Simulation summary

## wurtzite GaN [P6$_{3}$mc, No. 186], Ga vacancy, charge -2, spin 1/2, about Cs symmetry, nucleus: N with 4 Ga at 1.94 to 1.96 Å, 2.97 Å from the atom with the most spin, mean of 2 alike
HSE06 results
¹⁴N A-tensor eigenvalue of smallest magnitude: 2.97 MHz
¹⁴N principal hyperfine coupling constant (middle by magnitude): 2.97 MHz
largest-magnitude principal component of the nitrogen-14 hyperfine interaction: 8.97 MHz
core spin-polarisation contribution to the ¹⁴N Fermi contact term: -1.87 MHz

## β-Si$_{3}$N$_{4}$, complex of a B dopant on a Si site and a N vacancy, charge +1, spin 1/2, on the N site with 3 Si at a mean 1.73 Å, about Cs symmetry, nucleus: N with 3 Si at 1.70 to 1.76 Å, 1.7 Å from the atom with the most spin
HSE06 results
remark: this charge is never the stable one
¹⁴N A-tensor eigenvalue of smallest magnitude: 10.7 MHz
¹⁴N principal hyperfine coupling constant (middle by magnitude): 10.9 MHz
largest-magnitude principal component of the nitrogen-14 hyperfine interaction: 16.2 MHz
core spin-polarisation contribution to the ¹⁴N Fermi contact term: -1.52 MHz

## Si2N2O [Cmc21], interstitial H next to interstitial H, charge +1, spin 1/2, about C1 symmetry, nucleus: N with 3 Si at 1.72 to 1.73 Å, 2.46 Å from the atom with the most spin
HSE06 results
remark: this charge is never the stable one
¹⁴N A-tensor eigenvalue of smallest magnitude: 4.98 MHz
¹⁴N principal hyperfine coupling constant (middle by magnitude): 5.01 MHz
largest-magnitude principal component of the nitrogen-14 hyperfine interaction: 13.5 MHz
core spin-polarisation contribution to the ¹⁴N Fermi contact term: -2.55 MHz

## BN [F-43m], C on B's site, charge 0, spin 1/2, about C3v symmetry, nucleus: N with 4 B at 1.55 to 1.56 Å, 3.75 Å from the atom with the most spin, mean of 3 alike
HSE06 results
remark: this charge is never the stable one
¹⁴N A-tensor eigenvalue of smallest magnitude: 5.12 MHz
¹⁴N principal hyperfine coupling constant (middle by magnitude): 5.14 MHz
largest-magnitude principal component of the nitrogen-14 hyperfine interaction: 5.99 MHz
core spin-polarisation contribution to the ¹⁴N Fermi contact term: -0.11 MHz

## wurtzite AlN [P63mc], N on Al's site, charge +1, spin 1/2, about Cs symmetry, nucleus: N with 1 N at 1.44 Å and 3 Al at 1.98 to 2.11 Å, 1.44 Å from the atom with the most spin
HSE06 results
¹⁴N A-tensor eigenvalue of smallest magnitude: -3.09 MHz
¹⁴N principal hyperfine coupling constant (middle by magnitude): -3.90 MHz
largest-magnitude principal component of the nitrogen-14 hyperfine interaction: 8.91 MHz
core spin-polarisation contribution to the ¹⁴N Fermi contact term: -2.70 MHz